Calculated properties

| formula | system | method | remark | result |
|---|---|---|---|---|
| Si(110) surface with H termination | reaction BH3(g) + H* → BH2* + H2(g) (exchange with a surface group; the two bonds swap partners) at a surface Si atom, surface cell area 1.25 nm² | rev-vdW-DF2//r²SCAN+rVV10 | not checked against measurements; a higher saddle may lie on the way; no saddle was found | activation energy from the adsorbed state 0.78 eV |
| a-SiO2 slab with 4.1 surface OH per nm² | reaction O-H* + AlCl3 → O-AlCl2* + HCl, 1.45 nm² surface unit cell | ωB97M-V//r²SCAN+rVV10 | r2SCAN+rVV10 missed its lab check on barriers; one patch of a glass that a learned potential made; the adsorbed and transition states count from slightly different forms of the surface; the slab has a lower form | activation barrier from the adsorbed state 0.75 eV |